Simulation summary

* Lu₂Ge₂O₅ in P-3m1: DFT (r2SCAN) mh* (harmonic average over directions) 1.571 m0
* ZrVSi2 in Cmmm: rVV10 (remark: doubtful: it includes the strain energy of another functional's geometry) formation energy from the elements -0.25 eV/atom